DFT results

compound, space group, system, theory, remark, calculated direct band gap [eV], experiment
Hg3SSe2, No. 119, -, PBE0, "doubtful: the run may have ended in a false, metastable or unconverged electronic or spin state", 0.329, -
Cd3PbS4, No. 160, -, DFT-PBE, -, 1.430, -
4H-SiC, No. 186, -, GW (G₀W₀@PBEsol), -, 4.277, "SiC (3C, F-43m): smallest direct gap 6.0 eV (298 K)"
In2GeSiO7, No. 8, -, PBE0@PBE, -, 5.033, -
cubic perovskite RbZnF3, Pm-3m, -, GW (G₀W₀@PBEsol), -, 8.639, -
cubic TiO2, No. 225, -, RPBE, -, 1.878, "TiO2 (anatase, I41/amd): smallest direct gap 3.5 eV"
GeZnO2, No. 99, -, PBE0, -, 3.850, -
MoSTe, No. 8, +4.5% uniaxial strain parallel to [001], GW (G₀W₀@PBEsol), -, 1.080, -